Simulation summary

Mg-Ir-Pt-Al compound Mg₄IrPtAl₂ (P6̄m2), (0001) plane strained biaxially by -1%; HSE06; calculated band-gap energy 0.00 eV
CuHfLiS₄Zn (P222), -2% uniaxial strain parallel to [010]; HSE06; CBM effective mass 0.50 m0
ordered Mg₀.₄Zn₀.₆S₀.₂Se₀.₈ (R3m), under biaxial strain of +3% in the (101̄0) plane, other dimensions fixed; PET-MAD-S 1.6 (machine-learned potential); ΔE vs. the undeformed cell 16.82 meV per atom; mean in-plane normal stress in the tension-positive convention 3.581 GPa
CrSn12 (Im-3); SevenNet-l3i5 (machine-learned potential); enthalpy of formation 0.11 eV atom⁻¹